When the band of the symmetric Ge-H stretch of GeH3 bonded to Ge (2 modes per cell) at the reacting site after the step Ge2H6(g) → GeH3* + GeH3* (at two bonded surface atoms (bare Ge and bare Ge)) on otherwise H-passivated (110) surface of Si (1.3 nm² cell) is calculated with r²SCAN+rVV10 (remark: not checked against measurements; the product may have lower forms), the infrared band strength per cell for out-of-plane polarisation is 69 km/mol.
When the band of the Si-O stretch of OH bonded to Si (mixed with the motion of the slab's own bonds; one mode per cell) at the reacting site after the step O-HfCl3* + H2 → O-HfHCl2* + HCl (earlier: HfCl4 binds at O-H and loses Cl as HCl) on α-cristobalite SiO2(101) with a single-silanol density of 4.9 nm⁻² (1.6 nm² cell) is calculated with r²SCAN+rVV10 (remark: not checked against measurements; the product may have lower forms), the infrared band strength per cell for out-of-plane polarisation is 21 km/mol.
When the band of the umbrella of GeH3 bonded to Ir (one mode per cell) at the reacting site after the step GeH4 → GeH3* + H* on adsorbate-free Ir(111) (1.0 nm² cell) is calculated with rev-vdW-DF2 (remark: not checked against measurements; the product may have lower forms), the infrared band strength per cell for out-of-plane polarisation is 100 km/mol.
When the band of the umbrella of CH3 bonded to Si (3 modes per cell) at the reacting site after the step N-H* + SiMe3(NMe2) → N-SiMe3* + HNMe2 on β-Si3N4(10-10) with 4.5 NH2/nm² and 4.5 NH/nm² (1.3 nm² cell) is calculated with rev-vdW-DF2 (remark: not checked against measurements; the product may have lower forms), the infrared band strength per cell for out-of-plane polarisation is 33 km/mol.
When the band of the C-C stretch of CH bonded to two C and Ru (mixed with the bend of CH bonded to two C and Ru; skeletal bend at Ru bonded to two C and 9 Ru; the 4th highest in wavenumber of 4 such; one mode per cell) at the reacting site after the step RuCp2 → Ru(C5H5)* + C5H5* on Ru(0001), with a quarter layer of O in hcp hollows (2×2) (1.0 nm² cell) is calculated with PBEsol (remark: not checked against measurements; the product may have lower forms), the infrared band strength per cell for out-of-plane polarisation is 0.0 km/mol.
When the band of the Al-O stretch of OH bonded to two Al (mixed with the bend of OH bonded to two Al; the lower in wavenumber of 2 such; one mode per cell) at the reacting site after the step O-H* + Hf(MeCp)2Me(OMe) → O-Hf(MeCp)2(OMe)* + CH4 on hydroxylated α-Al2O3(0001) surface with 15.3 bridging OH groups per nm² (1.4 nm² cell) is calculated with PBEsol (remark: not checked against measurements; the product may have lower forms; less sure, as it couples to atoms that were held), the infrared band strength per cell for out-of-plane polarisation is 11 km/mol.
When the band of the O-H stretch of OH bonded to Hf (one mode per cell) at the reacting site before the step O-H* + InMe3 → O-InMe2* + CH4 on hydroxylated monoclinic HfO2(-111), with 2.3 terminal OH and 2.3 bridging OH per nm² (1.3 nm² cell) is calculated with PBEsol (remark: not checked against measurements; rough, from few k-points), the absolute IR intensity A per cell (E ∥ surface, both directions summed) is 9.7 km/mol.
When the band of the Ge-H stretch of GeH bonded to three Ge (one mode per cell) at the reacting site after the step PH3(g) → PH2* + H* (at the two atoms of one dimer (bare Ge and bare Ge)) on bare Ge(001) slab with the (2×1) reconstruction (2.6 nm² cell) is calculated with PBEsol (remark: not checked against measurements; the product may have lower forms; rough, from few k-points), the absolute IR intensity A per cell (E ∥ surface, both directions summed) is 46 km/mol.
When the band of the umbrella of CH3 bonded to three Mo (mixed with the antisymmetric deformation of CH3 bonded to three Mo; one mode per cell) at the reacting site before the step Me* → CH2* + H* (earlier: Me is adsorbed alone) on adsorbate-free Mo(110) (1.1 nm² cell) is calculated with rev-vdW-DF2 (remark: not checked against measurements), the infrared band strength per cell for out-of-plane polarisation is 15 km/mol.
When the band of the Zn-O stretch of O bonded to Mo and Zn (mixed with the Zn-O stretch of O bonded to Mo and three Zn; one mode per cell) at the reacting site after the step MoO2Cl2 → MoO2Cl* + Cl* on pristine wurtzite ZnO(10-10) surface (1.3 nm² cell) is calculated with rev-vdW-DF2 (remark: not checked against measurements; the product may have lower forms), the infrared band strength per cell for out-of-plane polarisation is 17 km/mol.
When the band of the antisymmetric Zr-O stretch of OH bonded to In and Zr (mixed with the bend of OH bonded to In and Zr; one mode per cell) at the reacting site after the step O-ZrCl3* + H2O → O-ZrCl2(OH)* + HCl (earlier: ZrCl4 binds at O-H and loses Cl as HCl) on amorphous InGaZnO4 surface carrying 6.9 × 10¹⁴ OH/cm² (1.2 nm² cell) is calculated with r²SCAN+rVV10 (remark: not checked against measurements; one small patch, and a learned potential made the glass; other bonds also changed, which the equation doesn't show; the product may have lower forms), the infrared band strength per cell for out-of-plane polarisation is 6.5 km/mol.
We ran rev-vdW-DF2 on the band of the antisymmetric N-H stretch of weakly hydrogen-bonded NH2 bonded to Hf (one mode per cell) at the reacting site before the step N-H* + N-Hf(NH2)3* → (N)2Hf(NH2)2* + NH3 (earlier: HfCl4 binds at N-H and loses Cl as HCl, then NH3 replaces the grafted group's Cl with NH2, releasing HCl (three times)) on AlN(10-10) with NH2 and H coadsorbed one per site on all first-layer Al and N atoms respectively (0.9 nm² cell) (remark: not checked against measurements) and found that its infrared band strength per cell for out-of-plane polarisation is 3.7 km/mol.